First-principles data

[first-order quasi-harmonic phonons in HSE06 (with r2SCAN's k-mesh correction)] Y2HfO5 in Cmcm: HSE06 volume at 300 K including vibrational effects = 15.55 Å3/atom, fraction of the positive contribution to thermal expansion canceled by modes with negative Grüneisen parameters at 300 K (HSE06) = 9 %